Computed values

gaseous Cu(hfac)(NCMe), NCMe: acetonitrile, hfac: hexafluoroacetylacetonato by PBE0-D3(BJ) → shortest Cu-O distance, centre to ligand 1.970 Å, max. Cu-O bond length (central atom to ligand) 1.977 Å, Cu-N bond length (central atom to ligand) 1.819 Å, intrinsic atomic orbital charge on the central Cu 0.76 e, net Bader charge on the Cu center 0.79 e
zincite (zinc monoxide), Zn-site Be (Be_Zn), N_defect = 1E+20 cm-3, zero defect charge by PBEsol (partly with r²SCAN force constants) + T-matrix and Boltzmann transport (remark: the same calculation in r2SCAN missed its lab check; the longest shear waves are probably too slow) → avg. phonon-defect scattering rate (ΔIFC only, f = 0.5 THz) 0.036 ns⁻¹, avg. phonon-defect scattering rate (ΔIFC only, f = 1 THz) 0.39 ns⁻¹